SrInAlO4 in R3m, on the lattice of CaInAlO4 by PBE (remark: doubtful) -> mh* (harmonic average over directions) 6.159 m_e
La2YAlO6 in C2/m, on the lattice of La2ScAlO6 by PBEsol -> mh* (harmonic average over directions) 1.348 m_e
GeSb2Se2Te2, ultrathin sheet, -0.75% in-plane biaxial strain by PBEsol -> mh* (harmonic average over directions) 0.360 m_e, total energy per atom referenced to zero strain 0.884 meV atom⁻¹, mean in-plane stress (σxx + σyy)/2 (negative in compression) -0.899 N/m
AlGaB2N4 in Amm2, -1% uniaxial strain along [001] by r2SCAN -> mh* (harmonic average over directions) 0.618 m_e, total energy per atom referenced to zero strain 1.144 meV atom⁻¹, uniaxial stress (+ tensile, − compressive) -4.255 GPa
rutile-type SiO2, applied [001]–[110] shear of +4.5% by PBE (remark: doubtful: the differences between the cells may be largely numerical noise or rounding) -> mh* (harmonic average over directions) 1.281 m_e
YInN2 in P3m1, #156 by r2SCAN (remark: doubtful) -> mh* (harmonic average over directions) 0.466 m_e
Rb6ClBr5 in C2/m, #12, under biaxial strain of +1% in the (100) plane, other dimensions fixed by r2SCAN (remark: doubtful) -> mh* (harmonic average over directions) 1.257 m_e
K3NaTe2O6 in P-3, -1.2% biaxial strain in the (0001) plane by PBE+D3(BJ) -> mh* (harmonic average over directions) 1.949 m_e
Mg4As2Se in P-6m2, #187 by rVV10 -> mh* (harmonic average over directions) 0.462 m_e
ZnSO4 in F-43m, #216 by PBE (remark: doubtful) -> mh* (harmonic average over directions) 5.634 m_e
MgGe2TeO6 in Fm-3m, #225 by RPBE (remark: doubtful) -> mh* (harmonic average over directions) 1.306 m_e
Y2ScAlO6 in P-6m2, #187, P = 6 GPa by WC -> mh* (harmonic average over directions) 1.370 m_e
GeSiN2O in P21 by PBEsol (remark: doubtful) -> mh* (harmonic average over directions) 2.017 m_e
MgCdAlGa3Se8 in R3m, #160 by PBEsol (remark: doubtful) -> mh* (harmonic average over directions) 0.635 m_e
matlockite-type BaFCl, P = 4.5 GPa by r²SCAN+D4 -> mh* (harmonic average over directions) 1.359 m_e
Al4PAsSb2 in I-4, #82 by LDA -> mh* (harmonic average over directions) 0.248 m_e, Hill-averaged shear modulus GH 36.06 GPa, Hill-averaged Young's modulus 91.91 GPa, elastic tensor component C11 100.9 GPa, elastic tensor component C12 51.19 GPa